formula; symmetry; theory; result
Ca3Zn2Ga4; No. 12; r2SCAN; mean atomic volume 21.5 A^3/atom
Fe5Rh2Pt; No. 139; r2SCAN; "N(EF) with SOC 0.75 per eV per atom; cohesive energy with SOC 5.03 eV atom⁻¹"
LiCa2C3H; P4/mbm; r2SCAN; "Li-site Vzz -0.084 ×10²¹ V/m²; electric field gradient asymmetry η at the lithium nucleus 0.00; unsigned quadrupole coupling constant (QCC) of Li 0.081 MHz; highest Li NQR frequency 0.040 MHz; Ca-site Vzz 2.24 ×10²¹ V/m²; electric field gradient asymmetry η at the calcium nucleus 0.67"
K6BaBr8; No. 225; r²SCAN+rVV10; "Pugh's ratio B/G 1.83; longitudinal acoustic velocity 2.83 km/s; speed of sound (transverse waves) 1.59 km/s; average sound velocity 1.77 km/s; Debye characteristic temperature 157 K; κph,min 0.30 W m-1 K-1"
ScMgAl; No. 194; r2SCAN; "Sc-site Vzz -3.74 ×10²¹ V/m²; electric field gradient asymmetry η at the scandium nucleus 0.00; unsigned quadrupole coupling constant (QCC) of Sc 19.9 MHz; highest Sc NQR frequency 4.27 MHz; Mg-site Vzz 1.39 ×10²¹ V/m²; electric field gradient asymmetry η at the magnesium nucleus 0.00"
Ti4CuAuN2; No. 187; r2SCAN; "real part of the dielectric constant at a wavelength of 633 nm 0.74; Im(ε) at 633 nm 18"
Hf6Al2N; No. 225; r2SCAN; "real part of the dielectric constant at a wavelength of 633 nm -1.7; Im(ε) at 633 nm 18"
KYPaS4; No. 74; r²SCAN+rVV10; "me*[100] 1.2 mₑ; electron effective mass along the b axis 1.8 mₑ; electron effective mass me* along the c direction 4.8 mₑ"